DFT (PBEsol) predicts that the band of the Si-O stretch of OH bonded to Si (the lower in wavenumber of 2 such; one mode per cell) at the reacting site before the step O-Mo(NMe2)3* → O-MoH(NMe2)2* + MeN=CH2 (earlier: Mo(NMe2)4 binds at O-H and loses NMe2 as HNMe2) on SiO$_2$(101) (α-cristobalite, 4.9 single silanols/nm²) (cell covering 1.6 square nanometres) has a d$_{avg}$ of the bonds involved in the stretching mode of 1.643 angstrom. r2SCAN+rVV10 gives the band of the Si-H stretch of SiH bonded to Ge and two Si (2 modes per cell) at the reacting site after the step Si2H6(g) → Si2H5* + H* (at two bonded surface atoms (bare Si and bare Ge)) on (110)-oriented silicon with hydrogen surface termination outside the reaction site (cell covering 1.3 square nanometres) (remark: the product may have lower forms) a d$_{avg}$ of the bonds involved in the stretching mode of 1.495 angstrom and a Cartesian IFC between the bonded atoms in the bond direction of 15.8 eV/Å². rev-vdW-DF2 predicts that the band of the Mo-Cl stretch of Cl bonded to Mo (one mode per cell) at the reacting site before the step O-H* + O-MoO2Cl* → (O)2MoO2* + HCl (earlier: MoO2Cl2 binds at O-H and loses Cl as HCl) on hydroxylated (001) face of monoclinic-phase HfO$_2$ with bridge-bonded OH at an areal density of 7.6 nm⁻² (cell covering 1.1 square nanometres) has a d$_{avg}$ of the bonds involved in the stretching mode of 2.372 angstrom. rev-vdW-DF2 predicts that the band of the antisymmetric Hf-N stretch of N bonded to two C and Hf (mixed with the rock of CH3 bonded to N; symmetric N-C stretch of CH3 bonded to N; 2 modes per cell) at the reacting site after the step O-H* + Hf(NMe2)4 → O-Hf(NMe2)3* + HNMe2 on β-Si$_3$N$_4$(0001) functionalized with OH at 6.0/nm² and NH at 6.0/nm² (cell covering 1.5 square nanometres) (remark: the product may have lower forms) has a d$_{avg}$ of the bonds involved in the stretching mode of 2.022 angstrom. DFT (PBEsol) gives the band of the symmetric Mo-Cl stretch of Cl bonded to three Mo (mixed with the symmetric W-Cl stretch of Cl bonded to Mo and W; one mode per cell) at the reacting site after the step WCl5 → WCl4* + Cl* on clean Mo(110) (cell covering 1.1 square nanometres) (remark: the product may have lower forms) a d$_{avg}$ of the bonds involved in the stretching mode of 2.464 angstrom. DFT (PBEsol) gives the band of the Si-O stretch of O bonded to Ga and Si (mixed with the Ga-O stretch of O bonded to Ga and Si; one mode per cell) at the reacting site before the step O-H* + O-SiMe2(NMe2)* → (O)2SiMe2* + HNMe2 (earlier: SiMe2(NMe2)2 binds at O-H and loses NMe2 as HNMe2) on amorphous InGaZnO$_4$ slab bearing 6.9 OH per square nanometer of surface (cell covering 1.2 square nanometres) (remark: one small patch, and a learned potential made the glass) a d$_{avg}$ of the bonds involved in the stretching mode of 1.631 angstrom. r2SCAN+rVV10 gives the band of the Ir-H stretch of IrH bonded to 9 Ir (one mode per cell) at the reacting site after the step Pt(MeCp)Me3 → C9H15Pt* + H* (Pt(MeCp)Me3 dissociates at a C-H bond of the ring's methyl) on Ir(111) with 0.25 ML of O in fcc hollows, (2×2) (cell covering 1.0 square nanometres) (remark: the product may have lower forms) a d$_{avg}$ of the bonds involved in the stretching mode of 1.592 angstrom and a Cartesian IFC between the bonded atoms in the bond direction of 16.5 eV/Å².